| Compound | System | Method | Remark | Closest approach of the molecule's H to any surface Rh atom [angstrom] | z-position of the precursor Hf relative to the top heavy atom of the undisturbed layer [angstrom] | Bader net charge of the adsorbate [e] |
|---|---|---|---|---|---|---|
| bare Rh(111) | tetrakis(dimethylamido)hafnium adsorbed on a full inhibitor layer of (dimethylamino)trimethylsilane (bound by SiMe3(NMe2) → SiC5H14N* + ½ H2; 2.0 per nm²), less one molecule per cell,, 0.99 nm² cell | r2SCAN+rVV10 | r2SCAN+rVV10's magnetism here may be an artefact | 2.08 | 0.3 | 0.05 |